Calculated properties

[DFT-r2SCAN] pseudowollastonite-type strontium metagermanate: Sr phonon band center = 132 1/cm, Ge phonon band center = 296 1/cm, O phonon band center = 433 1/cm